## GeTe in P3m1, trigonal
LDA results
density of states within about 0.2 eV of the Fermi level: 0.168 states/eV per atom
mean Fermi velocity: 6.487 10⁵ m/s

## YZnSn2 in P4/nmm, -1% biaxial strain in the (001) plane
r2SCAN+SOC results
density of states within about 0.2 eV of the Fermi level: 0.368 states/eV per atom
energy relative to the unstrained cell: 1.838 meV/atom
mean in-plane stress, positive in tension: -1.295 GPa

## CuBiOTe in P4/nmm, tetragonal, +0.75% uniaxial strain along [100]
vdW-DF-cx results
density of states within about 0.2 eV of the Fermi level: 0.111 states/eV per atom

## Ti$_2$WRh$_3$ in P4/mmm, tetragonal
r2SCAN+SOC results
density of states within about 0.2 eV of the Fermi level: 0.846 states/eV per atom

## CaNi3ZnAl in P2/m
PBEsol results
density of states within about 0.2 eV of the Fermi level: 0.564 states/eV per atom
shear modulus (Hill average): 59.05 GPa
Young's modulus (Hill average): 151.1 GPa
Drude plasma energy (mean over directions): 4.577 eV
resistivity times mean free path, ρλ (mean over directions): 11.61 10⁻¹⁶ Ω m²
Poisson's ratio (Hill average): 0.280

## TaNbNi$_2$ in P4/mmm, tetragonal
TPSS results
density of states within about 0.2 eV of the Fermi level: 0.912 states/eV per atom

## WMo$_3$ in Cmmm, orthorhombic
PBEsol results
density of states within about 0.2 eV of the Fermi level: 0.596 states/eV per atom
mean Fermi velocity: 7.155 10⁵ m/s
Drude plasma energy (mean over directions): 8.263 eV
resistivity times mean free path, ρλ (mean over directions): 6.517 10⁻¹⁶ Ω m²

## Nb$_3$Se$_2$ in R$\bar{3}$m, rhombohedral
HSE06 results
density of states within about 0.2 eV of the Fermi level: 0.690 states/eV per atom

## Nb$_4$AlSiN$_2$ in P$\bar{6}$m2, hexagonal
HSE06 results
density of states within about 0.2 eV of the Fermi level: 0.313 states/eV per atom

## Zr2TaNbGe2 in Immm
SCAN+rVV10 results
density of states within about 0.2 eV of the Fermi level: 0.449 states/eV per atom

## Sc2CSe in P63/mmc
r2SCAN+D3(BJ)-ATM+SOC results
density of states within about 0.2 eV of the Fermi level: 0.061 states/eV per atom

## LiSrZnF$_6$ in P312, trigonal, +1.5% biaxial strain in the (0001) plane
r²SCAN results
density of states within about 0.2 eV of the Fermi level: 1.052 states/eV per atom
energy relative to the unstrained cell: 1.583 meV/atom
mean in-plane stress, positive in tension: 1.203 GPa

## Ti$_2$Co in I4/mcm, tetragonal
HSE06 results
density of states within about 0.2 eV of the Fermi level: 0.728 states/eV per atom

## YTa$_2$Ni$_2$ in I4/mmm, tetragonal
r2SCAN+rVV10 results
density of states within about 0.2 eV of the Fermi level: 1.332 states/eV per atom

## CsWBr$_6$ in R$\bar{3}$m, rhombohedral, +1.5% biaxial strain in the (0001) plane
HSE06 results
remark: doubtful: the average over energy may be far from the value at the Fermi level itself, and can even change the other way
density of states within about 0.2 eV of the Fermi level: 0.651 states/eV per atom

## NiCuSb2 in P-3m1, -2% biaxial strain in the (11-20) plane
r²SCAN results
density of states within about 0.2 eV of the Fermi level: 0.351 states/eV per atom
mean Fermi velocity: 7.740 10⁵ m/s
energy relative to the unstrained cell: 7.787 meV/atom
mean in-plane stress, positive in tension: -3.547 GPa

## CaSc$_2$In$_3$ in P4/mmm, tetragonal
PBEsol results
density of states within about 0.2 eV of the Fermi level: 0.745 states/eV per atom
shear modulus (Hill average): 23.16 GPa
Young's modulus (Hill average): 61.34 GPa
elastic constant C11: 64.81 GPa
elastic constant C12: 55.00 GPa
elastic constant C13: 54.11 GPa

## Co$_2$Si$_2$Ge in P$\bar{3}$m1, trigonal, on the lattice of Co2Ga2Ge
TM results
density of states within about 0.2 eV of the Fermi level: 0.389 states/eV per atom

## CuPdAs in P4/nmm, tetragonal
r²SCAN results
density of states within about 0.2 eV of the Fermi level: 0.460 states/eV per atom
Drude plasma energy (mean over directions): 6.864 eV
Drude plasma energy (in the basal plane): 7.312 eV
Drude plasma energy (along c): 5.864 eV
resistivity times mean free path, ρλ (mean over directions): 8.441 10⁻¹⁶ Ω m²
resistivity times mean free path, ρλ (in the basal plane): 7.520 10⁻¹⁶ Ω m²

## AlB2-type ScB$_2$, +0.8% biaxial strain in the (0001) plane
r²SCAN results
density of states within about 0.2 eV of the Fermi level: 0.278 states/eV per atom
mean Fermi velocity: 6.287 10⁵ m/s
energy relative to the unstrained cell: 1.784 meV/atom
mean in-plane stress, positive in tension: 4.245 GPa

## Au$_2$AgAl in P4/mmm, tetragonal
AM05 results
density of states within about 0.2 eV of the Fermi level: 0.265 states/eV per atom
mean Fermi velocity: 10.88 10⁵ m/s

## SrCaZn$_2$Sn$_2$ in P3m1, trigonal
r²SCAN results
remark: doubtful: it relaxed to a cell whose proportions differ from the given one's by over 8%
density of states within about 0.2 eV of the Fermi level: 0.175 states/eV per atom

## BaNi$_2$Ga$_2$ in C2/m, monoclinic
PBEsol results
density of states within about 0.2 eV of the Fermi level: 0.707 states/eV per atom
Drude plasma energy (mean over directions): 3.916 eV
resistivity times mean free path, ρλ (mean over directions): 13.88 10⁻¹⁶ Ω m²

## LaSc$_2$Cu in P4mm, tetragonal, on the lattice of LaY2Cu
PBEsol results
density of states within about 0.2 eV of the Fermi level: 1.797 states/eV per atom
mean Fermi velocity: 1.680 10⁵ m/s